r²SCAN+rVV10 gives the reaction O-SiH3* + H → O-SiH2* + H2 (hydrogen abstraction by a radical; following O-H* + SiH3(NiPr2) → O-SiH3* + HNiPr2; the grafted Si is bonded to one O of the surface) on α-cristobalite SiO₂(101) at a hydroxyl coverage of 4.9 nm⁻² (one OH per silanol Si) (lateral cell size 1.63 nm²) (remark: charges from the smooth valence density) a transition-state Bader charge of the reacting silicon atom of 2.77 e.